Simulation summary

We ran r²SCAN on LiBaGaN2 [C2/m] and found that its mean Bader charge (Li) is 0.85 e, its mean Bader charge (Ba) is 1.34 e, its mean Bader charge (Ga) is 1.41 e and its mean Bader charge (N) is -1.80 e.

We ran r²SCAN on Cs₂Na₂IrO₄ [No. 12] and found that its elastic constant (C44) is 6.1 GPa, its elastic constant (C55) is 23.8 GPa, its elastic constant (C66) is 5.2 GPa, its elastic constant (C15) is 6.8 GPa, its elastic constant (C25) is -4.4 GPa and its elastic constant (C35) is -0.6 GPa.

When Ti6FeZn [I4/mmm] is calculated with r²SCAN, the states at the Fermi level per eV per atom of its element (Ti 3d) is 1.04, the states at the Fermi level per eV per atom of its element (Fe 3d) is 0.57 and the states at the Fermi level per eV per atom of its element (Zn 3d) is 0.013.

When La₄Zn [No. 139] is calculated with r²SCAN, the resistivity times mean free path along worst axis is 39.9 ×10⁻¹⁶ Ω m² and the spin polarisation of current is -4 %.

When Ac₂SnAt₂ [No. 166] is calculated with r2SCAN shifted to the HSE06 gap + spin-orbit coupling, the refractive index at 589 nm (across c) is 2.46 and the refractive index at 589 nm (along c) is 3.31.

We ran r2SCAN+rVV10 on Ba₂InBiP [No. 11] and found that its plasma frequency is 2.02 eV, its rms Fermi velocity is 3.43 ×10⁵ m/s, its resistivity times mean free path is 43.3 ×10⁻¹⁶ Ω m², its lowest plasma frequency is 0.58 eV, its highest plasma frequency is 2.96 eV and its resistivity times mean free path along best axis is 20.4 ×10⁻¹⁶ Ω m².

When C₂₂H₃₄MnN₆O₁₂ [No. 2] is calculated with r2SCAN+rVV10 shifted to the HSE06 gap, the refractive index at 589 nm (at 34° from b) is 1.57, the refractive index at 589 nm (at 56° from b) is 1.72 and the refractive index at 589 nm (at 21° from c) is 1.79.

When CaPt₂O₄ [No. 131] is calculated with r²SCAN, the interband ε2 (0.5 eV) is 46, the interband ε2 (0.75 eV) is 39, the interband ε2 (1 eV) is 12, the interband ε2 (1.25 eV) is 4.9, the interband ε2 (1.5 eV) is 2.9 and the interband ε2 (2 eV) is 2.7.